## Fe1 Pt1 Rh1 Zn1 (space group F-43m, #216)
r²SCAN results
unscreened plasma energy of free electrons: 4.84 eV
sunlight absorbed by an opaque piece: 43 %
daylight through a 10 nm film: 17 %
mean interband ε2 from 800 to 2500 nm: 20